Calculated properties

In2TeSe in R3m, sheet, 2 layers / PBE+D3(BJ) / computed band gap: 0.82 eV